First-principles data

reaction Mo(PhEt)2* + O* → Mo(cyclo[C(CHCH3)CHCHCHCHCH])(PhEt)* + OH* on Mo(110), PhEt: ethylbenzene by rev-vdW-DF2 (remark: this method puts whole depositions too far uphill) → reaction energy for separately adsorbed reactants and products -2.42 eV
reaction C2H4* + O* → CH2CH* + OH* on the Ru(10-11) surface by optB88-vdW//rev-vdW-DF2 (remark: not checked against measurements) → reaction energy for separately adsorbed reactants and products 0.34 eV